First-principles data

tantalum oxide (Ta2O5) in Pmmn, (100) surface, t_film = 9.7 Å by PBE => computed E_gap 2.29 eV; vs measured: bulk Ta2O5 (phase not stated): band gap 4.0 eV